Tl2MnGeSe4 [I-42m]
functional: HSE06
computed min. direct gap: 0.99 eV
computed electronic band gap Eg with SOC included: 0.79 eV

Tl3ScSe3 [#11]
functional: r2SCAN+rVV10
V/N: 28.9 Å3/atom

Na2PrHoSe4 [#10]
functional: r2SCAN+rVV10 shifted to the HSE06 gap
static index of refraction (electronic only): 2.39
ion-clamped dielectric constant: 5.71
optical constant n at 589 nm: 2.57
static electronic birefringence: 0.143
589 nm birefringence: 0.196
absorption threshold for vertical transitions at α = 1 μm⁻¹: 3.23 eV

CaMnOSe [Pnma]
functional: r2SCAN
electron effective mass: 0.58 m₀

Sr2Mg5Si3 [#99]
functional: r2SCAN
elastic stiffness constant C11: 97.0 GPa
elastic stiffness constant C12: 19.1 GPa
elastic stiffness constant C13: 24.8 GPa
elastic stiffness constant C33: 99.8 GPa
elastic stiffness constant C44: 41.4 GPa
elastic stiffness constant C66: 34.3 GPa

Ta2Nb4W [#2]
functional: r2SCAN
ε2^inter(3 eV): 19
ε2^inter(5 eV): 22

Hf2FeCo2IrAl2 [#115]
functional: r2SCAN with spin–orbit coupling
MAE per unit volume: 0.12 MJ/m³
MAE: 0.028 meV per magnetic atom

Mg2Ag3Al2 [#12]
functional: r2SCAN
elastic stiffness constant C46: 10.8 GPa

Ba2Pd4Zn3Sn [#115]
functional: r2SCAN
DOS at the Fermi level: 0.50 per eV per atom

Sc4Co2NiIr [R-3m]
functional: r2SCAN
electric field gradient (EFG) Vzz at cobalt nuclei: -0.25 ×10²¹ V/m²
EFG asymmetry parameter η at the Co site: 0.00
Co quadrupolar coupling magnitude: 2.56 MHz
frequency of the uppermost Co NQR line: 0.548 MHz
electric field gradient (EFG) Vzz at nickel nuclei: -0.05 ×10²¹ V/m²
EFG asymmetry parameter η at the Ni site: 0.00

Ta2NbSe2S4 [#8]
functional: r2SCAN+rVV10
bulk modulus B0: 49 GPa

CeGdCl3 [#12]
functional: r2SCAN+U
computed min. direct gap: 0.58 eV